Computed values

At the PBEsol ΔSCF on r2SCAN+rVV10 geometries level, an N atom (in a molecule with no bond to the surface; bonded to N and C; accepting an H bond from O) of intact adsorbed benzotriazole on α-cristobalite SiO2(101) with 4.9 Q³ silanols/nm² (surface concentration Γ = 0.61 nm⁻²) (remark: not checked against measurements) shows a core-level N 1s binding-energy shift (relative to N bonded to N and C in gaseous benzotriazole) of 0.29 eV.
At the HSE06 ΔSCF on r2SCAN geometries level, C on N's site next to interstitial H in β-Si3N4 (P63/m) (charge 0, on the N site with 3 Si at 1.73 to 1.74 Å, atom: N with 3 Si at 1.72 to 1.74 Å, 2.5 Å from the defect) (remark: such values missed their lab check) shows a N 1s binding energy shift with respect to the corresponding site in the pristine bulk of -0.10 eV and a N 1s core-level shift with respect to the site-averaged pristine bulk value of 0.00 eV.